DFT results

NH2/NH-terminated β-Si3N4(0001) (6.0 and 6.0 nm⁻², respectively), etch step (*N)2(*NH)SiF + HF(g) + NH3(g) → (*N)(*NH)SiF2 + *NH + NH3(g) (HF breaking the Si-N back bond (to *N), with NH3 as the proton's relay), 1.50 nm² cell by transition-state theory on HSE06-D3(BJ)//r2SCAN+rVV10 (remark: r2SCAN+rVV10 missed its lab check on barriers; a higher saddle may lie on the way; the saddle covers only a later part of the step) → log10 k_ads→TS (s⁻¹) at 25 °C, adsorbed state as reactant -10.1, log10 k_ads→TS (s⁻¹) at 250 °C, adsorbed state as reactant -0.3, log10 k_ads→TS (s⁻¹) at 600 °C, adsorbed state as reactant 4.9
hydroxylated (101) surface of α-cristobalite SiO2 with 4.9 single silanol groups nm⁻², etch step (*NH)2(*O)SiF + HF(g) + NH3(g) → (*NH)(*O)SiF2···*NH2 + NH3(g) (HF adding across the Si-N back bond, with NH3 as the proton's relay; NH in place of two of the site's O neighbours), 1.63 nm² cell by transition-state theory on ωB97M-V//r2SCAN+rVV10 (remark: r2SCAN+rVV10 missed its lab check on barriers; a higher saddle may lie on the way; the products lie above the transition state; the saddle covers only a later part of the step) → log10 k_ads→TS (s⁻¹) at 25 °C, adsorbed state as reactant 3.7, log10 k_ads→TS (s⁻¹) at 250 °C, adsorbed state as reactant 7.5, log10 k_ads→TS (s⁻¹) at 600 °C, adsorbed state as reactant 9.6
α-Al2O3(0001), hydroxylated, 15.3 bridging OH groups/nm², reaction (O)2AlEt* + H2O → (O)2Al(OH)* + C2H6 (co-reactant's ligand exchange; following O-H* + AlEt3 → O-AlEt2* + C2H6 and then O-H* + O-AlEt2* → (O)2AlEt* + C2H6; the grafted Al is bonded to two O and one OH of the surface), 1.37 nm² cell by transition-state theory on HSE06-D3(BJ)//r2SCAN+rVV10 (remark: r2SCAN+rVV10 missed its lab check on barriers) → log10 k_ads→TS (k in s⁻¹) at 300 °C 4.3, log10 k_ads→TS (k in s⁻¹) at 400 °C 5.6
otherwise hydrogen-terminated Ge(001) 2x1 surface, reaction GeH2* → Ge* + H2(g) (elimination from an adsorbed fragment; the group's H leaves with one of its own H atoms) bridging the two atoms of one dimer (Ge and Ge), 2.56 nm² cell by transition-state theory on RPBE//r2SCAN+rVV10 (remark: not checked against measurements; the surface rearranged as it relaxed) → log10 of the rate constant in s⁻¹ at 300 °C 5.1, log10 of the rate constant in s⁻¹ at 400 °C 6.3, log10 of the rate constant in s⁻¹ at 500 °C 7.2
otherwise clean GaAs(110) under +3.0% in-plane strain, reaction H* + H* → H2(g) (recombinative desorption) at two bonded surface atoms (Ga-H and As-H), 1.44 nm² cell by transition-state theory on RPBE//r2SCAN+rVV10 (remark: r2SCAN+rVV10 missed its lab check on barriers; a higher saddle may lie on the way) → log10 of the rate constant in s⁻¹ at 400 °C 3.8, log10 of the rate constant in s⁻¹ at 550 °C 5.5, log10 of the rate constant in s⁻¹ at 700 °C 6.7